Simulation summary

According to r2SCAN, thortveitite-type Cd2V2O7 has a mean bond length at the Cd site for 6-fold coordination of 2.309 Å.